DFT results

1. RhIrPdPt (R3m), Ir-193 Mossbauer data: DFT (r2SCAN) nuclear quadrupole splitting of Ir 1.07 mm/s, V_zz at the Ir nucleus 6.91 ×10²¹ V/m², EFG asymmetry parameter η at the Ir site 0.00
2. Zr2Au2Ga3 (Cmcm), Au-197 Mossbauer data: DFT (r2SCAN) nuclear quadrupole splitting of Au 1.70 mm/s, V_zz at the Au nucleus 15.9 ×10²¹ V/m², EFG asymmetry parameter η at the Au site 0.20
3. Rb2IrH7 (C2/c), 193Ir Mössbauer spectrum: DFT (r2SCAN) nuclear quadrupole splitting of Ir -2.63 mm/s, V_zz at the Ir nucleus -16.8 ×10²¹ V/m², EFG asymmetry parameter η at the Ir site 0.30
4. AuSbBr4 (C2/c), 197Au Mössbauer spectrum: r2SCAN+rVV10 nuclear quadrupole splitting of Au -3.91 mm/s, V_zz at the Au nucleus -36.9 ×10²¹ V/m², EFG asymmetry parameter η at the Au site 0.04
5. IrAuZn2 (P4/mmm), Ir-193 Mossbauer data: DFT (r2SCAN) nuclear quadrupole splitting of Ir 1.33 mm/s, V_zz at the Ir nucleus 8.59 ×10²¹ V/m², EFG asymmetry parameter η at the Ir site 0.00
6. Ba3GdIrO6 (R-3c), 193Ir Mössbauer spectrum: DFT (r2SCAN) nuclear quadrupole splitting of Ir 0.68 mm/s, V_zz at the Ir nucleus 4.44 ×10²¹ V/m², EFG asymmetry parameter η at the Ir site 0.00
7. NdIr2Si2 (I4/mmm), 193Ir Mössbauer spectrum: DFT (r2SCAN) nuclear quadrupole splitting of Ir -0.69 mm/s, V_zz at the Ir nucleus -4.50 ×10²¹ V/m², EFG asymmetry parameter η at the Ir site 0.00
8. NiRuRhIr (R3m), Ir-193 Mossbauer data: DFT (r2SCAN) nuclear quadrupole splitting of Ir 0.63 mm/s, V_zz at the Ir nucleus 4.08 ×10²¹ V/m², EFG asymmetry parameter η at the Ir site 0.00
9. Zr2NiIr (P21/m), Ir-193 Mossbauer data: DFT (r2SCAN) nuclear quadrupole splitting of Ir 3.84 mm/s, V_zz at the Ir nucleus 24.6 ×10²¹ V/m², EFG asymmetry parameter η at the Ir site 0.27
10. AgAuSbTe3 (P21/m), Au-197 Mossbauer data: r2SCAN+rVV10 nuclear quadrupole splitting of Au -3.01 mm/s, V_zz at the Au nucleus -25.1 ×10²¹ V/m², EFG asymmetry parameter η at the Au site 0.90
11. VRu3Ir (P21/m), Ir-193 Mossbauer data: DFT (r2SCAN) nuclear quadrupole splitting of Ir 0.70 mm/s, V_zz at the Ir nucleus 4.29 ×10²¹ V/m², EFG asymmetry parameter η at the Ir site 0.58
12. Pd9AuZn2 (P4/mmm), 197Au Mössbauer spectrum: DFT (r2SCAN) nuclear quadrupole splitting of Au 0.14 mm/s, V_zz at the Au nucleus 1.30 ×10²¹ V/m², EFG asymmetry parameter η at the Au site 0.00
13. HfTiFe2Ir2Al2 (P-4m2), 193Ir Mössbauer spectrum: DFT (r2SCAN) nuclear quadrupole splitting of Ir 0.12 mm/s, V_zz at the Ir nucleus 0.74 ×10²¹ V/m², EFG asymmetry parameter η at the Ir site 0.45
14. La6Au2CO (P21/c), Au-197 Mossbauer data: DFT (r2SCAN) nuclear quadrupole splitting of Au 1.03 mm/s, V_zz at the Au nucleus 9.65 ×10²¹ V/m², EFG asymmetry parameter η at the Au site 0.22
15. Ti8Mo2Ir (C2/m), Ir-193 Mossbauer data: DFT (r2SCAN) nuclear quadrupole splitting of Ir 0.88 mm/s, V_zz at the Ir nucleus 5.57 ×10²¹ V/m², EFG asymmetry parameter η at the Ir site 0.41
16. SrPtAuAl2 (P4/nmm), Au-197 Mossbauer data: DFT (r2SCAN) nuclear quadrupole splitting of Au 0.94 mm/s, V_zz at the Au nucleus 8.85 ×10²¹ V/m², EFG asymmetry parameter η at the Au site 0.00
17. Sc4Pt3Au (R-3m), Au-197 Mossbauer data: DFT (r2SCAN) nuclear quadrupole splitting of Au -0.05 mm/s, V_zz at the Au nucleus -0.47 ×10²¹ V/m², EFG asymmetry parameter η at the Au site 0.00
18. LaAu2GeSi (I4mm), 197Au Mössbauer spectrum: DFT (r2SCAN) nuclear quadrupole splitting of Au -1.13 mm/s, V_zz at the Au nucleus -9.97 ×10²¹ V/m², EFG asymmetry parameter η at the Au site 0.68
19. La6CoIr2Au (R3), Au-197 Mossbauer data: DFT (r2SCAN) nuclear quadrupole splitting of Au -1.06 mm/s, V_zz at the Au nucleus -9.96 ×10²¹ V/m², EFG asymmetry parameter η at the Au site 0.00
20. Mg2Ir2Ga (P4/mbm), 193Ir Mössbauer spectrum: DFT (r2SCAN) nuclear quadrupole splitting of Ir -1.24 mm/s, V_zz at the Ir nucleus -7.45 ×10²¹ V/m², EFG asymmetry parameter η at the Ir site 0.69
21. AuP2 (Cmmm), Au-197 Mossbauer data: DFT (r2SCAN) nuclear quadrupole splitting of Au 3.97 mm/s, V_zz at the Au nucleus 37.2 ×10²¹ V/m², EFG asymmetry parameter η at the Au site 0.18
22. Ir2TiSi (Cmcm), Ir-193 Mossbauer data: DFT (r2SCAN) nuclear quadrupole splitting of Ir -1.78 mm/s, V_zz at the Ir nucleus -10.2 ×10²¹ V/m², EFG asymmetry parameter η at the Ir site 0.93
23. AgIrTe4 (P2/m), Ir-193 Mossbauer data: r2SCAN+rVV10 nuclear quadrupole splitting of Ir 1.23 mm/s, V_zz at the Ir nucleus 7.94 ×10²¹ V/m², EFG asymmetry parameter η at the Ir site 0.13
24. CeIrH3 (Cmcm), Ir-193 Mossbauer data: DFT (r2SCAN) nuclear quadrupole splitting of Ir 3.06 mm/s, V_zz at the Ir nucleus 19.8 ×10²¹ V/m², EFG asymmetry parameter η at the Ir site 0.08